First-principles data

1. LuLa4Sc3Si4 (C2/m): WC DOS within ~0.4 eV of E<sub>F</sub> 1.095 states/eV per atom
2. orthorhombic B<sub>4</sub>NPAs<sub>2</sub> (Pmm2): DFT-LDA volume 14.7 Å3/atom
3. triclinic NbTaY<sub>3</sub>La<sub>3</sub>O<sub>14</sub> (P1), (001) biaxial strain, ε = +0.8%: SevenNet-0 (machine-learned potential) volume 14.6 Å3/atom
4. rhombohedral TiCdPAs (R3m): GW (G₀W₀@PBE) calculated VBM–CBM gap 1.37 eV
5. trigonal Ni<sub>3</sub>CoFe<sub>8</sub> (P-3m1): GGA-PBEsol mass per unit volume 8.704 g/cm³, mean nearest-neighbor separation 2.466 Å, cell parameter a 2.470 Å, c-axis lattice parameter 24.62 Å, Co-site bond length averaged over the 12 nearest neighbours 2.461 Å
6. MoWS<sub>2</sub>Se<sub>2</sub>, atomically thin sheet: r2SCAN meta-GGA wavenumber of the lowest-lying optical phonon at the Brillouin zone centre (negative if imaginary) 117.7 cm-1
7. tetragonal BiNaSSe (I4<sub>1</sub>md), (110) biaxial strain, ε = -1.5%: HSE06@PBE (remark: doubtful: the k-points may have missed a band edge, or a crossing of bands) calculated VBM–CBM gap 0.99 eV
8. rhombohedral CrY<sub>2</sub>CaO<sub>6</sub> (R-3): PET-OMat-S (machine-learned potential) volume 13.1 Å3/atom
9. Ti3NbCo12 (Cmmm): GGA-PBEsol DOS within ~0.4 eV of E<sub>F</sub> 1.264 states/eV per atom
10. hexagonal Cu<sub>2</sub>SSe (P-6m2), 12 GPa: SevenNet-0 (machine-learned potential) volume 16.6 Å3/atom
11. tetragonal GaIn<sub>2</sub>As<sub>3</sub> (I-4m2), (001) biaxial strain, ε = -1.6%: HSE06 hybrid DFT calculated VBM–CBM gap 0.39 eV
12. orthorhombic VScGe<sub>4</sub> (F222): GGA-PBEsol heat of formation -0.37 eV atom⁻¹